Simulation summary

Task: estimate the r2SCAN meta-GGA result for Rh2NbSn [I4/mmm, #139].
Answer: volume 16 Å³ per atom

Task: estimate the r²SCANh result for La4OsMo5O24 [P1, #1].
Answer: volume 15 Å³ per atom

Task: estimate the optB86b-vdW result for bismuthyl nitrate [P-1, #2].
Answer: volume 14 Å³ per atom

Q: What does r2SCAN meta-GGA give for ScZrC [Pmmn]?
A: The volume is 17 Å³ per atom.

Task: estimate the r2SCAN meta-GGA result for Zr2MnAl3 [R-3m, #166].
Answer: volume 18 Å³ per atom

Q: What does r2SCAN meta-GGA give for Hf8W4C11 [P63/mmc, #194] (spin polarisation off)?
A: The volume is 12 Å³ per atom.

Q: What does r2SCAN meta-GGA give for ordered Na0.875Li0.125 [P4/mmm, #123]?
A: The volume is 36 Å³ per atom.

Task: estimate the r2SCAN meta-GGA result for Sr5LaV2O7N3 [P21, #4].
Answer: volume 15 Å³ per atom

Task: estimate the HSE06+D3 result for Ba2CuScO3Te [P4/nmm, #129].
Answer: volume 18 Å³ per atom

Q: What does r²SCAN+rVV10 give for LiSbSe2 [Fd-3m]?
A: The volume is 23 Å³ per atom.

Q: What does r²SCAN+rVV10 give for CsSc3O5 [P-6m2, #187]?
A: The volume is 14 Å³ per atom.

Task: estimate the r²SCAN+rVV10 result for GdBi11Ge12Te36 [C2].
Answer: volume 34 Å³ per atom

Q: What does r2SCAN meta-GGA give for Ti4TaNbO13 [P2/m, #10]?
A: The volume is 13 Å³ per atom.

Q: What does r²SCAN+rVV10 give for LiB28N28 [P2/m]?
A: The volume is 9 Å³ per atom.

Task: estimate the r2SCAN meta-GGA result for NbGe2 [Fddd].
Answer: volume 16 Å³ per atom

Q: What does r²SCANh give for Zn8Ge6IrNbO24 [P-1, #2]?
A: The volume is 10 Å³ per atom.

Task: estimate the r2SCAN meta-GGA result for Ba3Y2F12 [P4/mbm, #127].
Answer: volume 16 Å³ per atom

Task: estimate the r²SCAN+rVV10 result for Sc2In2S [R-3m].
Answer: volume 22 Å³ per atom

Q: What does r2SCAN meta-GGA give for TaNb11Si11B [Amm2, #38]?
A: The volume is 15 Å³ per atom.

Task: estimate the r2SCAN meta-GGA result for K2AlNbO5 [Ima2] (no spin).
Answer: volume 14 Å³ per atom

Task: estimate the r2SCAN meta-GGA result for Ir8O [R-3m, #166].
Answer: volume 14 Å³ per atom

Task: estimate the r2SCAN meta-GGA result for KW7N12 [P-31m, #162].
Answer: volume 13 Å³ per atom

Task: estimate the r2SCAN meta-GGA result for MnCu3As2 [P4/nmm].
Answer: volume 14 Å³ per atom

Q: What does r2SCAN meta-GGA give for NiIrP6 [C2/m, #12]?
A: The volume is 16 Å³ per atom.